DFT results

Within PBEsol on HSE06 geometries, the Sr-Ti pair (SrHf–TiHf) in monoclinic HfO2 [P2_1/c, monoclinic] (spin-1/2 center with charge -1 and roughly C1 symmetry) (remark: this charge is never the stable one) is found to have a net spin on all the Hf atoms of -0.01 electrons, a net spin on all the O atoms of 1.01 electrons, a net spin on all the Sr atoms of 0.01 electrons and a net spin on all the Ti atoms of -0.01 electrons.